Simulation summary

Crystal, Symmetry, Case, Method, Remark, Result
tetragonal MgV₂O₄, I4₁/amd, "Mn replacing Mg, 1 of 4 replaced", PBEsol+DMFT, not the ground state, largest paramagnetic-state d-shell local moment at long times 4.806 μ_B; max. instantaneous d moment 4.827 μ_B
YCuMnGe2, I-4m2, -, PBEsol+DMFT, -, largest paramagnetic-state d-shell local moment at long times 3.113 μ_B; max. instantaneous d moment 3.345 μ_B
orthorhombic Co₂Ge, Pnma, -, PBEsol+DMFT, -, largest paramagnetic-state d-shell local moment at long times 0.378 μ_B; max. instantaneous d moment 1.451 μ_B; quasiparticle mass enhancement 1.702
orthorhombic HfTi₂O, Cmmm, -, PBEsol+DMFT, -, largest paramagnetic-state d-shell local moment at long times 0.092 μ_B; max. instantaneous d moment 1.589 μ_B; quasiparticle mass enhancement 1.138
L12 Fe₃Ga, Pm-3m, -, PBEsol+DMFT, -, largest paramagnetic-state d-shell local moment at long times 1.777 μ_B; max. instantaneous d moment 2.324 μ_B
Pt4Ni3, R3, -, PBEsol+DMFT, -, largest paramagnetic-state d-shell local moment at long times 0.388 μ_B; max. instantaneous d moment 1.061 μ_B
InNiF6, R-3, -, PBEsol+DMFT, -, largest paramagnetic-state d-shell local moment at long times 2.812 μ_B; max. instantaneous d moment 2.841 μ_B
rhombohedral Ir₂CoPt(11-20) surface, R3m, slab thickness = 4.0 Å, PBEsol+DMFT, -, largest paramagnetic-state d-shell local moment at long times 1.361 μ_B; max. instantaneous d moment 1.831 μ_B; quasiparticle mass enhancement 2.095
rhombohedral InNiO₃(11-20) surface, R3c, slab thickness = 5.2 Å, PBEsol+DMFT, -, largest paramagnetic-state d-shell local moment at long times 1.026 μ_B; max. instantaneous d moment 1.389 μ_B
Sr2Ni2As2N, P-1, -, PBEsol+DMFT, -, largest paramagnetic-state d-shell local moment at long times 0.098 μ_B; max. instantaneous d moment 1.083 μ_B; quasiparticle mass enhancement 1.241
thortveitite-type Sc₂Ge₂O₇, -, "Cu replacing Ge, 1 of 8 replaced", PBEsol+DMFT, -, largest paramagnetic-state d-shell local moment at long times 0.079 μ_B; max. instantaneous d moment 0.842 μ_B
CuMnTe2, P-4m2, -, PBEsol+DMFT, -, largest paramagnetic-state d-shell local moment at long times 4.108 μ_B; max. instantaneous d moment 4.191 μ_B
Sr2CoWO6, P21/c, -, PBEsol+DMFT, -, largest paramagnetic-state d-shell local moment at long times 2.814 μ_B; max. instantaneous d moment 2.856 μ_B
Zr4TiCrN6, P3m1, "B substituting for N (site 3 of 6), 1 in 24", PBEsol+DMFT, -, largest paramagnetic-state d-shell local moment at long times 1.959 μ_B; max. instantaneous d moment 2.469 μ_B
hexagonal CrFeAs, P-62m, "Ni replacing Cr, 1 of 9 replaced", PBEsol+DMFT, not the ground state, largest paramagnetic-state d-shell local moment at long times 2.529 μ_B; max. instantaneous d moment 3.030 μ_B
trigonal MnFe₂Co₄Pd₂, P3m1, "Ga replacing Co (next to 9 Co and 3 Pd), 25% Ga-doped", PBEsol+DMFT, -, largest paramagnetic-state d-shell local moment at long times 2.888 μ_B; max. instantaneous d moment 3.227 μ_B